Calculated properties

## Zn on B's site beside an adatom of H in free-standing monolayer h-BN
HSE06 results
remark: the conduction band edge is a weakly bound state; such values missed their lab check
(+1/0) thermodynamic transition level below the conduction band edge: 6.14 eV
(0/-1) thermodynamic transition level below the conduction band edge: 1.44 eV
(-1/-2) thermodynamic transition level below the conduction band edge: -0.51 eV

## oxygen interstitial (O_i) in amorphous In-Zn oxide with In:Zn = 5:1, where at net charge 0 the defect is a peroxide dumbbell, its two O ends bound to In at 2.19/2.20/2.64 Å and 2.13/2.29 Å respectively
r2SCAN results
remark: a learned potential made the glass; not checked against measurements, and a related check on crystals missed; the RPA puts such levels lower in energy; one site in one model; includes a lasting rearrangement of the glass
(0/-2) thermodynamic transition level below the conduction band edge: 0.39 eV

## interstitial O in a non-crystalline In-Ga-Zn mixed oxide (In:Ga:Zn = 2:3:1 by moles of metal), at a site where it relaxes in charge state 0 to a peroxide ion, with O–In bonds of 2.11 and 2.17 Å on one O and 2.12 and 2.12 Å on the other
r2SCAN results
remark: a learned potential made the glass; not checked against measurements, and a related check on crystals missed; a single hole may be bound too weakly; one site in one model; includes a lasting rearrangement of the glass; a lower form of another sort isn't counted; the holes would rather be in the valence band
(-1/-2) thermodynamic transition level below the conduction band edge: 1.45 eV
(-1/-2) thermodynamic transition level above the valence band edge: -0.05 eV

## interstitial O in a non-crystalline In-Ga-Zn mixed oxide (In:Ga:Zn = 1:3:6 by moles of metal), where at net charge 0 the defect is a peroxide dumbbell, its two O ends bound to Zn at 1.92/1.95/2.24 Å and 1.98/2.10 Å respectively
DD-PBE0 results
remark: a learned potential made the glass; not checked against measurements, and a related check on crystals missed; a single hole may be bound too weakly; one site in one model; includes a lasting rearrangement of the glass
(0/-1) thermodynamic transition level below the conduction band edge: 1.92 eV
(-1/-2) thermodynamic transition level below the conduction band edge: 1.84 eV
(0/-1) thermodynamic transition level above the valence band edge: 2.02 eV

## an interstitial O2 molecule in amorphous Ga-Zn oxide (Ga:Zn = 2:1), at a site beside a void where it rests at charge 0 as a triplet O2 molecule, with O bonded to no metal, and O bonded to no metal
HSE06 results
remark: a learned potential made the glass; not checked against measurements, and a related check on crystals missed; one site in one model
(0/-2) thermodynamic transition level below the conduction band edge: 0.66 eV
(0/-1) thermodynamic transition level below the conduction band edge: 0.40 eV
(-1/-2) thermodynamic transition level below the conduction band edge: 0.91 eV

## interstitial O in a non-crystalline In-Ga-Zn mixed oxide (In:Ga:Zn = 1:1:2 by moles of metal), site hosting a peroxide anion at net defect charge 0, cation–O distances 1.93 Å (Ga) and 2.04 Å (Zn) for one atom, 1.89 Å (Ga) and 1.97 Å (Zn) for the other
DD-PBE0 results
remark: a learned potential made the glass; not checked against measurements, and a related check on crystals missed; a single hole may be bound too weakly; one site in one model
(-1/-2) thermodynamic transition level below the conduction band edge: 2.08 eV
(-1/-2) thermodynamic transition level above the valence band edge: 1.33 eV

## V_O in a-In-Sc-O (In:Sc = 5:1), average over sites
HISS results
remark: a learned potential made the glass; not checked against measurements; leaves out sites that trap nothing; at some sites another trap is over 1 eV lower
(+2/0) thermodynamic transition level below the conduction band edge: -0.18 eV
energy of the conduction band minimum relative to the (+2/0) transition level, after any downhill hop at each charge: -0.33 eV
(+2/0) level depth below E$_{C}$, both charge states fixed at one site: 0.12 eV

## Si2CN4 (space group Aea2), interstitial Al
HSE06 results
remark: a lower state may be missing; a charge may not be stable; the carriers may be the host's own; the host's gap may be too narrow; this method missed its lab check
(-3/-4) thermodynamic transition level below the conduction band edge: 0.10 eV

## In-for-W substitution in a freestanding 2H-phase WS$_{2}$ monolayer
rev-vdW-DF2 results
remark: such values missed their lab check
(-1/-2) thermodynamic transition level below the conduction band edge: -0.21 eV

## interstitial H in a non-crystalline In-Hf-Zn mixed oxide (In:Hf:Zn = 3:1:2 by moles of metal), average over sites
HSE06 (relaxed in HSE06) results
remark: a learned potential made the glass; not checked against measurements; the RPA puts such levels lower in energy; some of its traps are shallow in r2SCAN, and may ionise in a larger cell
(+1/-1) thermodynamic transition level below the conduction band edge: -0.39 eV
energy of the conduction band minimum relative to the (+1/-1) transition level, after any downhill hop at each charge: -0.40 eV

## interstitial O$_{2}$ molecule in amorphous In-Ga-Zn oxide (In:Ga:Zn = 3:1:1), at a void-edge site hosting molecular O$_{2}$ (S = 1) at q = 0, neither O coordinated to a metal
HSE06 results
remark: a learned potential made the glass; not checked against measurements, and a related check on crystals missed; one site in one model; includes a lasting rearrangement of the glass
(0/-2) thermodynamic transition level below the conduction band edge: 0.54 eV
(-1/-2) thermodynamic transition level below the conduction band edge: 0.71 eV

## hydrogen interstitial (H_i) in amorphous In-W oxide with In:W = 14:1, sample average
DD-PBE0 results
remark: a learned potential made the glass; not checked against measurements; single trapped electrons weren't searched, and may be lower in hybrids; some of its traps are shallow in r2SCAN, and may ionise in a larger cell
thermodynamic (+1/-1) level measured downwards from the conduction band minimum, with the site optimized separately for each charge state: -0.58 eV

## hydrogen interstitial (H_i) in amorphous In-Sn oxide with In:Sn = 9:1, average over sites
HISS results
remark: a learned potential made the glass; not checked against measurements
charge transition level ε(+1/-1) below the CBM with the -1 state restricted to the hydride: -1.11 eV

## N on O's site in amorphous In-Ga oxide (In:Ga = 1:5), at an O site originally bonded to Ga at 1.86 Å, Ga at 1.89 Å, In at 2.08 Å
r2SCAN results
remark: a learned potential made the glass; not checked against measurements, and a related check on crystals missed; the RPA puts such levels lower in energy; one site in one model; includes a lasting rearrangement of the glass
(+1/-1) thermodynamic transition level below the conduction band edge: 1.27 eV

## an O vacancy in amorphous In-Sn-Zn oxide (In:Sn:Zn = 1:1:1), mean over sites
HISS results
remark: a learned potential made the glass; not checked against measurements; leaves out sites that trap nothing, so probably too deep for the whole film; some of its traps are shallow in r2SCAN, and may ionise in a larger cell
(+2/0) thermodynamic transition level below the conduction band edge: -0.10 eV
energy of the conduction band minimum relative to the (+2/0) transition level, after any downhill hop at each charge: -0.21 eV
(+2/0) level depth below E$_{C}$, both charge states fixed at one site: 0.21 eV

## interstitial O in a non-crystalline In-Ga-Zn mixed oxide (In:Ga:Zn = 2:1:2 by moles of metal), at a site where it rests at charge 0 as a peroxide ion, with O bonded to Ga at 1.97 Å, In at 2.24 Å, and O bonded to Zn at 1.98 Å, Zn at 2.00 Å, Zn at 2.43 Å
HSE06 (relaxed in HSE06) results
remark: a learned potential made the glass; not checked against measurements, and a related check on crystals missed; one site in one model; includes a lasting rearrangement of the glass
(0/-1) thermodynamic transition level below the conduction band edge: 0.41 eV
(0/-1) thermodynamic transition level above the valence band edge: 1.85 eV

## oxygen interstitial (O_i) in amorphous In-Ga oxide with In:Ga = 2:1, where the defect of charge 0 is a peroxide species, first O coordinated to Ga at 1.92 Å and In at 2.18 Å, second to In at 2.15 and 2.26 Å
DD-PBE0 results
remark: a learned potential made the glass; not checked against measurements, and a related check on crystals missed; one site in one model
(0/-2) thermodynamic transition level below the conduction band edge: 1.14 eV
(0/-2) thermodynamic transition level above the valence band edge: 2.08 eV

## N_O in low-density a-InGaZnO$_{4}$ (4.75 g/cm³), on O site, pre-defect bond distances to Ga/In/In = 1.84/2.04/2.11 Å
HSE06 (relaxed in HSE06) results
remark: a learned potential made the glass; not checked against measurements, and a related check on crystals missed; one site in one model
(+1/0) thermodynamic transition level below the conduction band edge: 0.50 eV
(+1/-1) thermodynamic transition level above the valence band edge: 1.94 eV
(+1/0) thermodynamic transition level above the valence band edge: 2.06 eV

## self-trapped holes (a peroxide at charge +2) in amorphous Ga-Zn oxide (Ga:Zn = 1:1), within a few Å of an O site at E$_{V}$, initially d(O–Ga) = 1.85 Å and d(O–Zn) = 1.92, 2.04 Å
HISS results
remark: a learned potential made the glass; not checked against measurements, and a related check on crystals missed; one site in one model
(+2/0) thermodynamic transition level below the conduction band edge: 2.48 eV
(+2/0) thermodynamic transition level above the valence band edge: 1.58 eV

## Cl_O defect in a-In-Ga-O (In/Ga = 1/2), average over sites
DD-PBE0 results
remark: a learned potential made the glass; not checked against measurements; some of its traps are shallow in r2SCAN, and may ionise in a larger cell
(+1/-1) thermodynamic transition level below the conduction band edge: -0.16 eV

## interstitial H in a non-crystalline In-Si-Zn mixed oxide (In:Si:Zn = 3:1:2 by moles of metal), S5 (145-atom structural model)
HSE06 (relaxed in HSE06) results
remark: a learned potential made the glass; not checked against measurements; the RPA puts such levels lower in energy
thermodynamic transition level (+1/-1) below E$_{C}$ (most favorable site per charge state, only hydride configurations at q = -1): -0.71 eV
thermodynamic (+1/-1) level measured downwards from the conduction band minimum, with the site optimized separately for each charge state: -0.33 eV

## hydrogen interstitial (H_i) in amorphous In-Ge oxide with In:Ge = 5:1, S1 (155-atom structural model)
r2SCAN results
remark: a learned potential made the glass; not checked against measurements; the RPA puts such levels lower in energy
thermodynamic transition level (+1/-1) below E$_{C}$ (most favorable site per charge state, only hydride configurations at q = -1): -1.31 eV

## V_O in a-In-Y-O (In:Y = 5:1), mean value for 5 oxygen sites, each 3-fold coordinated by indium
HSE06 results
remark: a learned potential made the glass; not checked against measurements; the RPA puts such levels lower in energy; some of its traps are shallow in r2SCAN, and may ionise in a larger cell; leaves out sites that trap nothing; at some sites another trap is over 1 eV lower
(+2/0) thermodynamic transition level below the conduction band edge: -0.46 eV
energy of the conduction band minimum relative to the (+2/0) transition level, after any downhill hop at each charge: -0.62 eV
(+2/0) level depth below E$_{C}$, both charge states fixed at one site: 0.01 eV

## interstitial H in amorphous In-Sn oxide (In:Sn = 5:1), 155-atom sample no. 1
r2SCAN results
remark: a learned potential made the glass; not checked against measurements; the RPA puts such levels lower in energy
thermodynamic transition level (+1/-1) below E$_{C}$ (most favorable site per charge state, only hydride configurations at q = -1): -1.65 eV

## ordered Hf$_{0.5}$Zr$_{0.5}$O$_{2}$ (space group Cmmm, orthorhombic), $\mathrm{Br_{O}}$, site 4g, first coordination shell of 1 Hf and 2 Zr, d$_{avg}$ = 2.10 Å
DD-RSH-CAM results
remark: a lower state may be missing; a charge may not be stable; this method missed its lab check
(+1/0) thermodynamic transition level below the conduction band edge: 0.74 eV
(0/-1) thermodynamic transition level below the conduction band edge: 0.68 eV

## Sn_Ge point defect in unsupported puckered 2D GeS
dielectric-dependent range-separated hybrid r2SCAN results
remark: the defect holds the carrier little better than the perfect sheet does; a charge is only barely stable; such values missed their lab check
(0/-1) thermodynamic transition level below the conduction band edge: 0.25 eV
(-1/-2) thermodynamic transition level below the conduction band edge: -0.05 eV

## an O vacancy in amorphous SnO2, mean over sites
DD-PBE0 results
remark: a learned potential made the glass; not checked against measurements; some of its traps are shallow in r2SCAN, and may ionise in a larger cell; at some sites another trap is over 1 eV lower
(+2/0) thermodynamic transition level below the conduction band edge: -0.43 eV
energy of the conduction band minimum relative to the (+2/0) transition level, after any downhill hop at each charge: -0.53 eV
(+2/0) level depth below E$_{C}$, both charge states fixed at one site: -0.11 eV

## substitutional nitrogen impurity (N_O) in amorphous In-Ga-Zn-O of composition In:Ga:Zn = 2:2:1, O site, first coordination shell in the undefected structure: 2 Ga (1.85, 1.86 Å) + 1 In (2.25 Å)
HISS results
remark: a learned potential made the glass; not checked against measurements, and a related check on crystals missed; one site in one model; includes a lasting rearrangement of the glass
(+1/-1) thermodynamic transition level below the conduction band edge: 1.06 eV
(+1/-1) thermodynamic transition level above the valence band edge: 2.32 eV

## Pb$_{2}$ZrTiO$_{6}$ (space group R3m, rhombohedral), $\mathrm{Ni_{i}}$
HSE06 results
remark: a lower state may be missing; less sure for a partly filled d or f shell; the host's gap is unsure; this method missed its lab check
(+1/0) thermodynamic transition level below the conduction band edge: 0.05 eV

## ζ-Nb$_{2}$O$_{5}$, $\mathrm{As_{i}}$
DD-RSH-CAM results
remark: a lower state may be missing; this method missed its lab check
(+3/+2) thermodynamic transition level below the conduction band edge: 0.65 eV
(+2/-1) thermodynamic transition level below the conduction band edge: 0.64 eV

## F on O's site in amorphous Ga-Zn oxide (Ga:Zn = 1:2), mean over sites
HISS results
remark: a learned potential made the glass; not checked against measurements; some of its traps are shallow in r2SCAN, and may ionise in a larger cell
(+1/-1) thermodynamic transition level below the conduction band edge: -0.11 eV

## interstitial H in amorphous In-Si oxide (In:Si = 5:1), 155-atom sample no. 4
HISS results
remark: a learned potential made the glass; not checked against measurements
thermodynamic transition level (+1/-1) below E$_{C}$ (most favorable site per charge state, only hydride configurations at q = -1): -0.65 eV
thermodynamic (+1/-1) level measured downwards from the conduction band minimum, with the site optimized separately for each charge state: -0.35 eV